Task: estimate the r2SCAN+rVV10 result for a B atom (in BCl2; bonded to 2 Cl, and to O of the surface) of reacted BCl3 (split into BCl2 (on O and Zn) and Cl (on Ga)) on bare amorphous InGaZnO4 (coverage 0.86 per nm²) (remark: one small patch, and a learned potential made the glass; other products may be lower).
Answer: smallest bond length d(B–Cl) 1.74 Å, longest B-Cl bond distance 1.90 Å, adsorbate–substrate bond distance d(B–O) 1.30 Å and vertical distance above the highest heavy atom of the adsorbate-free surface 1.2 Å

Task: estimate the DFT (r2SCAN) result for vacant O site in amorphous In–Ga–Zn oxide (In:Ga:Zn = 3:2:1) (N = 174 atoms, sample 4) (remark: a learned potential made the glass; not checked against measurements; corrected for the glass's own relaxation; a lower path may be missing).
Answer: migration energy for long-range transport measured from the global-minimum site, charge state +2 1.50 eV

Q: What does DFT (r2SCAN) give for an H atom (of a hydroxyl; nearest O at 0.973 and 2.11 Å; its O has Zn at 2.01 Å (which has 4 O), In at 2.13 Å (6 O), In at 2.63 Å (5 O)) at interstitial H (charge -1; as a hydroxyl; nearest metals In at 2.5 Å, Zn at 2.7 Å, In at 2.7 Å, In at 2.8 Å and In at 3.1 Å) in amorphous In-Ga-Zn-O (In:Ga:Zn = 3:1:1) (remark: such values missed their lab check, which had only other elements; a learned potential made the glass; it may ionize in a larger cell; metals trap two of the electrons, and in HSE06 such forms are almost never as stable as charge +1; includes a lasting rearrangement of the glass)?
A: The C_Q(²H) is 0.276 MHz and the electric field gradient asymmetry parameter is 0.09.

Q: What does transition-state theory on r2SCAN+rVV10 give for the reaction Ru(tmm)(CO)3 → Ru(tmm)(CO)2* + CO (Ru(tmm)(CO)3 = tricarbonyl(trimethylenemethane)ruthenium) on amorphous Al2O3 with 7.2 × 10¹⁴ F atoms/cm² (A = 1.11 nm², P = 10 Pa) (remark: this method missed its lab check on sticking probabilities; one patch of a glass that a learned potential made; the slab has a lower form)?
A: The log10 of the net rate per site in s⁻¹ at 150 °C, ignoring competing reactions is -7.5, the log10 of the net rate per site in s⁻¹ at 250 °C, ignoring competing reactions is -6.3, the log10 of the net rate per site in s⁻¹ at 350 °C, ignoring competing reactions is -5.4 and the log10 of the net rate per site in s⁻¹ at 450 °C, ignoring competing reactions is -4.7.

Task: estimate the r2SCAN+rVV10//rev-vdW-DF2 result for Ru(cymene)(chd) adsorbed on Ru(0001) precovered with 10.1 H per nm² (1.59 nm² cell, chd: 1,3-cyclohexadiene, cymene: p-cymene) (remark: the same calculation in rev-vdW-DF2 missed its lab check on clean surfaces; the search may have missed a lower arrangement of the layer).
Answer: binding energy to the surface (negative if bound) -1.88 eV and adsorption energy difference from the bare surface (positive if weaker) 0.46 eV

Task: estimate the optB88-vdW//rev-vdW-DF2 result for SiClF adsorbed on Co/Si-terminated CoSi(100) (remark: the same calculation in rev-vdW-DF2 missed its lab check).
Answer: ΔE_form (ref. HF(g), SiH4(g), HCl(g), H2(g)) -2.83 eV

Task: estimate the rev-vdW-DF2 result for H adatom on Mo(111).
Answer: d(H_ads–Mo_surf), shortest 1.88 Å

Task: estimate the HSE06 on r2SCAN+rVV10 geometries result for wurtzite Al0.75Sc0.25N containing 16.7 at.% yttrium relative to total cations ((0001) film, in-plane biaxial strain +1%, a single quasi-random Al28Sc12Y8N48 configuration, best (lowest) unconstrained path found for reversing P in 48 f.u.) (remark: not checked against measurements).
Answer: barrier height for polarization switching 40.3 meV per formula unit

Task: estimate the DFT-PBEsol result for a substitutional vanadium impurity in Au (remark: this method missed its lab check).
Answer: one third of the trace of the isotropic elastic dipole tensor, Tr(P)/3 (positive if the defect expands the lattice) -2.3 eV

Q: What does ωB97M-V//ωB97X-D3(BJ) give for the gas-phase dissociation AuMe2⁻ → AuMe⁻ + CH3 (remark: not checked against measurements)?
A: The D(0 K) is 3.24 eV.

Q: What does rev-vdW-DF2 give for Ti(NH2)Br(a) → Ti(NH)Br(a) + H(a) on TiN(100)-N/Ti (remark: this method missed its lab check; the barrier may be too low, as DFT didn't follow the whole path)?
A: The forward activation barrier from the adsorbed reactant is 0.79 eV.

Q: What does DFT (r2SCAN) give for C_Si in alpha-quartz SiO2 [#154] (net spin moment: 1 μB for charge -1, 0 μB for charge -2) (remark: it has rearranged away from the named sites; one charge is never the lowest (negative U); the same atoms are lower as another defect)?
A: The mass-weighted displacement ΔQ between charge states -1 and -2 is 4.08 amu^½ Å and the largest atomic displacement between the -1 and -2 charge states is 0.45 Å.